Simulation summary

Calculations on AlGa2V (I4/mmm) with r2SCAN+rVV10 yield an average volume per atom of 14.1 Å3/atom.
With r2SCAN+U, we obtain for Ba6Mo5O23B (P-1) an average volume per atom of 17.0 Å3/atom.
Calculations on HfGa2Ba4TeO12 (C2/m) with r2SCAN yield an average volume per atom of 13.6 Å3/atom.
Calculations on GeMoSi2Te3O2F16 (C2) with r2SCAN+D4 yield an average volume per atom of 14.8 Å3/atom.
Calculations on H6Si2C2O3 (C2) with r2SCAN+rVV10 yield an average volume per atom of 11.0 Å3/atom.
With r2SCAN, we obtain for TlScTeO6 (P321) an average volume per atom of 12.7 Å3/atom.
With r2SCAN+rVV10, we obtain for MgSr2Cl6 (P-3) an average volume per atom of 23.4 Å3/atom.
Calculations on NiGe2O6 (P42/mnm) with HSEsol yield an average volume per atom of 8.8 Å3/atom.